- La2RuRh3As4 (#115): r²SCAN shortest Rh–As distance 2.45 angstrom, shortest Ru–As distance 2.53 angstrom, shortest La–As distance 3.23 angstrom
- Sr2Pd3InGa4 (#115): r²SCAN shortest Pd–Ga distance 2.54 angstrom, shortest In–Ga distance 2.70 angstrom, shortest Sr–Ga distance 3.33 angstrom
- La2MgIr4As3 (P-4m2): r²SCAN shortest Ir–As distance 2.41 angstrom, shortest Mg–Ir distance 2.63 angstrom, shortest La–Ir distance 3.15 angstrom
- VFeBeGa (#216): r²SCAN shortest Fe–Ga distance 2.45 angstrom, shortest V–Be distance 2.45 angstrom, shortest V–Fe distance 2.45 angstrom
- Ba3Mn2ScO9 (#194): r²SCAN+U shortest Mn–O distance 1.88 angstrom, shortest Sc–O distance 2.10 angstrom, shortest Ba–O distance 2.87 angstrom
- Cs2Se2S (#36): r²SCAN+rVV10 shortest Se–S distance 2.25 angstrom, shortest Cs–S distance 3.46 angstrom
- VRuIrAl (#216): r²SCAN shortest Ru–Al distance 2.60 angstrom, shortest V–Ir distance 2.60 angstrom, shortest V–Ru distance 2.60 angstrom
- Fe9Ti7O24 (#1): r²SCAN+U shortest Ti–O distance 1.85 angstrom, shortest Fe–O distance 1.90 angstrom
- PbHgBr4 (C2/m): r²SCAN+rVV10 shortest Hg–Br distance 2.79 angstrom, shortest Pb–Br distance 3.02 angstrom
- RbAuPo (Pmma): r²SCAN+rVV10 shortest Au–Po distance 2.72 angstrom, shortest Rb–Au distance 3.60 angstrom
- IrPdZnAl (#99): r²SCAN shortest Ir–Al distance 2.55 angstrom, shortest Ir–Zn distance 2.63 angstrom, shortest Pd–Al distance 2.63 angstrom
- Ba2CaMg (P4mm): r²SCAN shortest Ca–Mg distance 3.44 angstrom, shortest Ba–Mg distance 3.80 angstrom, nearest-neighbour spacing d(Ba–Ba) 4.29 angstrom